DFT results

Compound & Theory & Remark & ε_s \\
\hline
amorphous 56.2ZnO-31.5HfO2-12.4Ga2O3 (mol%) & r2SCAN & a learned potential made the glass & 14.7 \\
a-Zr0.87Al0.13O1.555N0.253 & r2SCAN & a learned potential made the glass & 26.0 \\
a-Si0.91Ca0.09O0.317N1.062 & r2SCAN & a learned potential made the glass & 8.63 \\
a-Si0.87Al0.13O0.578N0.904 & r2SCAN & a learned potential made the glass & 7.34 \\
amorphous 23.9In2O3-21Ga2O3-30.4ZnO-24.6WO3 (mol%) & r2SCAN & a learned potential made the glass & 14.8 \\
a-Hf0.68La0.32O1.183N0.438 & r2SCAN & a learned potential made the glass & 21.7 \\
a-Al0.69B0.31O0.846N0.436 & r2SCAN & a learned potential made the glass & 8.04 \\
amorphous 65.8Al2O3-14.4La2O3-19.8TiO2 (mol%) & r2SCAN & a learned potential made the glass & 13.4 \\
amorphous Al81Hf19 oxynitride with 11% N & r2SCAN & a learned potential made the glass & 10.6 \\
a-Ge36Sb17Te32S15 & r2SCAN & a learned potential made the glass & 36.5 \\
amorphous Si46Ta31Hf23 oxide & r2SCAN & a learned potential made the glass & 9.05 \\
amorphous Hf92Al8 oxynitride with 49% N & r2SCAN & a learned potential made the glass & 24.0 \\
amorphous 68.1In2O3·31.9WO3 & r2SCAN & a learned potential made the glass & 18.0 \\
amorphous Al50Ti25Ta20Hf5 oxide & r2SCAN & a learned potential made the glass & 15.1 \\
amorphous N46Si45C9 at 2.861 g/cm³ & r2SCAN & a learned potential made the glass & 9.26 \\
a-Ge45As16Se39 & r2SCAN & a learned potential made the glass & 19.5 \\
a-Y0.92Sc0.08O1.245N0.17 & r2SCAN & a learned potential made the glass & 17.7 \\
a-Si55C24H21 (ρ = 2.424 g/cm³) & r2SCAN & a learned potential made the glass & 11.2 \\
a-As6Se74S20 & r2SCAN & a learned potential made the glass & 7.58 \\
a-Al0.79Hf0.21O0.689N0.611 & r2SCAN & a learned potential made the glass & 12.2 \\
amorphous 70.2Al2O3-24.6MgO-5.3Ta2O5 (mol%) & r2SCAN & a learned potential made the glass & 9.81 \\
amorphous 77Al2O3-23Y2O3 (mol%) & r2SCAN & a learned potential made the glass & 10.0 \\
a-Si0.86B0.14O1.789N0.094 & r2SCAN & a learned potential made the glass & 3.96 \\
amorphous 75ZrO2-25Y2O3 (mol%) & r2SCAN & a learned potential made the glass & 21.2 \\
a-Si46S54 & r2SCAN & a learned potential made the glass & 6.16 \\
a-As50Ge8Se42 & r2SCAN & a learned potential made the glass & 11.9 \\
amorphous 69.9SiO2-22.7Y2O3-7.4GeO2 (mol%) & r2SCAN & a learned potential made the glass & 9.77 \\
a-Ga30Ge25As15Se30 & r2SCAN & a learned potential made the glass & 17.3 \\
amorphous 95Al2O3-5La2O3 (mol%) & r2SCAN & a learned potential made the glass & 9.29 \\
a-Ge44P14Te24Se18 & r2SCAN & a learned potential made the glass & 23.2 \\
amorphous 50In2O3·19.5Ga2O3·30.5ZnO & r2SCAN & a learned potential made the glass & 15.8 \\
amorphous Ti52Ta48 oxide & r2SCAN & a learned potential made the glass & 22.3 \\